Computed values

Zr4MoAl3 in I4/mmm; DFT-r2SCAN; 300 K lattice-scattering resistivity in the basal plane 65.95 μΩ cm; c-axis resistivity due to electron-phonon scattering at 300 K 92.77 μΩ cm; total EPC strength λ 0.534; 300 K electron mean free path 3.100 nm
Hf4AsN2S in P-6m2, on the lattice of Hf4AuN2S; DFT-r2SCAN; 300 K lattice-scattering resistivity in the basal plane 42.47 μΩ cm; c-axis resistivity due to electron-phonon scattering at 300 K 50.63 μΩ cm; total EPC strength λ 0.777; 300 K electron mean free path 3.626 nm
tetragonal Zn<sub>2</sub>PdY<sub>3</sub> in P4/mmm; DFT-r2SCAN; 300 K lattice-scattering resistivity in the basal plane 30.46 μΩ cm; c-axis resistivity due to electron-phonon scattering at 300 K 54.25 μΩ cm; total EPC strength λ 0.449; 300 K electron mean free path 4.366 nm
trigonal CuAuLu<sub>2</sub>Ge<sub>2</sub> in P3m1; DFT-r2SCAN (remark: doubtful); 300 K lattice-scattering resistivity in the basal plane 38.89 μΩ cm; c-axis resistivity due to electron-phonon scattering at 300 K 120.8 μΩ cm; total EPC strength λ 0.108; 300 K electron mean free path 24.04 nm
LaOsGe3 in I4mm; DFT-r2SCAN; 300 K lattice-scattering resistivity in the basal plane 41.64 μΩ cm; c-axis resistivity due to electron-phonon scattering at 300 K 23.39 μΩ cm; total EPC strength λ 0.393; 300 K electron mean free path 6.529 nm
Ba2MgAl7 in P-4m2; DFT-r2SCAN; 300 K lattice-scattering resistivity in the basal plane 16.92 μΩ cm; c-axis resistivity due to electron-phonon scattering at 300 K 126.3 μΩ cm; total EPC strength λ 0.227; 300 K electron mean free path 14.05 nm
BaPtAl6 in P4/mmm; DFT-r2SCAN; 300 K lattice-scattering resistivity in the basal plane 11.36 μΩ cm; c-axis resistivity due to electron-phonon scattering at 300 K 27.80 μΩ cm; total EPC strength λ 0.273; 300 K electron mean free path 14.49 nm
tetragonal ZnMoTa<sub>2</sub> in P4/mmm; DFT-r2SCAN; 300 K lattice-scattering resistivity in the basal plane 17.50 μΩ cm; c-axis resistivity due to electron-phonon scattering at 300 K 17.55 μΩ cm; total EPC strength λ 0.203; 300 K electron mean free path 12.77 nm
hexagonal CuLaSb in P6<sub>3</sub>/mmc; DFT-r2SCAN (remark: doubtful); 300 K lattice-scattering resistivity in the basal plane 118.5 μΩ cm; c-axis resistivity due to electron-phonon scattering at 300 K 212.6 μΩ cm; total EPC strength λ 1.113; 300 K electron mean free path 1.426 nm
trigonal Ga<sub>2</sub>Zn<sub>2</sub>MgSr in P-3m1; DFT-r2SCAN; 300 K lattice-scattering resistivity in the basal plane 17.17 μΩ cm; c-axis resistivity due to electron-phonon scattering at 300 K 27.69 μΩ cm; total EPC strength λ 0.436; 300 K electron mean free path 8.914 nm
tetragonal SnCd<sub>2</sub>Ti in P4/mmm, with the lattice vectors of TiAu<sub>2</sub>Sn; DFT-r2SCAN; 300 K lattice-scattering resistivity in the basal plane 8.291 μΩ cm; c-axis resistivity due to electron-phonon scattering at 300 K 9.522 μΩ cm; total EPC strength λ 0.129; 300 K electron mean free path 20.65 nm
tetragonal RhScMg in I4mm; DFT-PBEsol (remark: doubtful); 300 K lattice-scattering resistivity in the basal plane 28.51 μΩ cm; c-axis resistivity due to electron-phonon scattering at 300 K 19.70 μΩ cm; total EPC strength λ 0.097; 300 K electron mean free path 19.13 nm
tetragonal HfSc<sub>2</sub>Zn in P4/mmm; DFT-r2SCAN; 300 K lattice-scattering resistivity in the basal plane 67.45 μΩ cm; c-axis resistivity due to electron-phonon scattering at 300 K 173.6 μΩ cm; total EPC strength λ 0.736; 300 K electron mean free path 2.332 nm